Computed values

Within PBE+D3(BJ), a nanosheet of Janus SnSSe (thickness 1 layer) (remark: doubtful) is found to have a conduction band minimum below the vacuum level of 5.36 eV.
Within MS2, tetragonal ordered Al₀.₂₅In₀.₅Ga₀.₂₅As (space group P4̄2m) is found to have a V/N of 25.4 Å3/atom.
The (101̄0) face of trigonal TiMoN₂ (space group P3̄m1) (9.8 Å thick) was studied in GGA-PBEsol, where its specific surface energy equals 2.22 J/m².
Within GGA-PBEsol, the (110) face of tetragonal AuGaAl (space group P4mm) (10.8 Å thick) is found to have an average nearest-neighbor distance of 2.576 angstrom, an extent of the slab's atomic coordinates along the surface normal of 8.883 angstrom and a minimum nearest-neighbour distance of 2.449 angstrom.